Task: estimate the rev-vdW-DF2 result for a 6-atom Ru cluster on CH3-terminated Si(111), with one CH3 per top-layer Si atom (before reaction with the surface) (remark: the same calculation in r2SCAN+rVV10 missed its lab check; may include a change of the surface itself; an atom lies within the surface; the lowest form lies wholly beneath the top layer; the flat form isn't level).
Answer: energy of the heaped or upright form relative to the flat-lying form 0.91 eV

Task: estimate the RPBE result for Mn_5 cluster on the clean W-terminated WC(0001) surface (before reaction with the surface) (remark: the same calculation in r2SCAN+rVV10 missed its lab check).
Answer: energy of the heaped or upright form relative to the flat-lying form 1.06 eV